Computed values

Crystal	Symmetry	System	Functional	Remark	Result
ZrNi2Si3	I4/mmm	-	r2SCAN meta-GGA	-	formation energy per atom -0.72 eV/atom
FeGe2F6	#2	-3% biaxial strain in the (001) plane, other dimensions held	r2SCAN+rVV10	-	highest spin magnetic moment among all atomic sites 3.706 μB
C6F4S4	P21/c	-	r2SCAN+D3(BJ)	-	CBM effective mass 1.32 m₀
ordered In0.25Al0.75P0.25Sb0.75	#160	-	DFT (PBEsol)	-	calculated energy gap 0.25 eV
MnCu3Te2Se2	#35	-	DFT (PBEsol)	without LO-TO splitting	highest optical phonon frequency at Γ 282 cm^-1
Ni-Pd-Au-Sn compound Ni8PdAuSn2	#2	at 7.5 GPa	DFT (PBEsol)	-	density of states within about 0.4 eV of the Fermi energy 1.224 states/eV per atom
Lu-Nb-Al compound LuNb2Al4	#139	-	optB88-vdW	without LO-TO splitting	highest optical phonon frequency at Γ 383 cm^-1
CaBiPO6	#149	-	DFT (PBEsol)	without LO-TO splitting	highest optical phonon frequency at Γ 698 cm^-1